PBEsol on r²SCAN+rVV10 geometries predicts that tetragonal (P4mm) BaTiO3(001) sandwiched between short-circuited Rh(001) electrodes (17 cation planes thick, ending in BaO, fcc Rh strained to fit the film, abrupt single-domain model) (remark: the same calculation in r2SCAN+rVV10 missed its lab check; a band edge may be pinned at the Fermi level; includes any change in the interface's bonding) has a change in the electron barrier on polarization switching (pointing away from the electrode minus toward it) of -0.35 eV. LDA on r²SCAN+rVV10 geometries predicts that a polar o-phase (Pca21) Hf0.5Zr0.5O2 (001) layer between two grounded Si-terminated CoSi2 (001) contacts (8 cation planes thick, ordered alloy, fluorite-type CoSi2 strained to fit the film, abrupt single-domain model, polarization counted from cubic fluorite, with 1 O removed for each outermost cation at its top interface, at the bottom electrode) (remark: the same calculation in r2SCAN+rVV10 missed its lab check; the electrode is strained by up to 5.1%; includes any change in the interface's bonding) has a change in the electron barrier on polarization switching (pointing away from the electrode minus toward it) of -0.21 eV. r²SCAN+rVV10 gives a short-circuited SrNbO3/PbTiO3/SrNbO3 (001) capacitor with a tetragonal P4mm film and SrO-terminated electrodes (abrupt interfaces, cubic-phase perovskite SrNbO3 strained to match a single-domain, TiO2-terminated film of 17 cation planes) (remark: this method missed its lab check; sensitive to the k-mesh; carriers spilled into the film in r2SCAN+rVV10, so barriers and fields reflect a pinned band edge, not the interface; includes any change in the interface's bonding) a change in the electron barrier on polarization switching (pointing away from the electrode minus toward it) of 0.51 eV, a change in the electron barrier on polarization switching (pointing away from the electrode minus toward it, scaled to a thick film) of 0.62 eV and an effective screening length of 0.030 Å. r²SCAN+rVV10 predicts that a short-circuited Ru(0001)/Hf0.5Zr0.5O2(111)/Ru(0001) capacitor with a polar Pca2_1 film (6 cation planes thick, ordered alloy, hcp Ru strained to fit the film, abrupt single-domain model, polarization counted from cubic fluorite, with 1/2 O added and 1/2 H added for each outermost cation at its top interface, at the bottom electrode) (remark: this method missed its lab check; includes any change in the interface's bonding) has a change in the electron barrier on polarization switching (pointing away from the electrode minus toward it) of -0.09 eV, a change in the electron barrier on polarization switching (pointing away from the electrode minus toward it, scaled to a thick film) of -0.08 eV and an effective screening length of -0.011 Å.